Computed values

| crystal | space group | method | remark | formation energy [eV per atom] |
|---|---|---|---|---|
| Nb2WS5Se | Cm | rVV10 | - | -1.01 |
| TaSe2 | R-3m | HSE06+D3(BJ) | doubtful: it includes the strain energy of another functional's geometry | -0.87 |
| Na3Cu3P2Se4S4 | P1 | GGA-PBEsol | - | -0.50 |
| Na2Cu2ZrS4 | C2/m | GGA-PBEsol | - | -1.09 |
| Au8Al | I4/mmm | r²SCAN | - | -0.09 |
| KNaLiLaI6 | R3 | GGA-PBEsol | - | -1.55 |
| MgCu2TiS4 | I-4 | PET-OMat-S+D3(BJ) (machine-learned potential) | - | -0.94 |
| BaRhIrSn2 | I-4m2 | PET-OMat-S (machine-learned potential) | - | -0.49 |
| CoMnS3 | P21/m | GGA-PBEsol | - | -0.60 |
| Ba3In2Ge4 | C2/m | OFR2 | doubtful: it includes the strain energy of another functional's geometry | -0.58 |
| TiTa2Mo | Immm | MS-B86bl | doubtful: it includes the strain energy of another functional's geometry | -0.07 |
| Al4PAs2Sb | I-42m | SG4 | - | -0.29 |
| Mg5La6Ag | Cmmm | BEEF-vdW | doubtful: it includes the strain energy of another functional's geometry | -0.14 |
| marrite (AgPbAsS3) | - | SevenNet-l3i5 (machine-learned potential) | - | -0.27 |
| Ta4Ru | I4/m | GGA-PBEsol | - | -0.21 |
| Sc2Mn2Ga2C | C2/m | r²SCAN+rVV10 | doubtful: it includes the strain energy of another functional's geometry | -0.45 |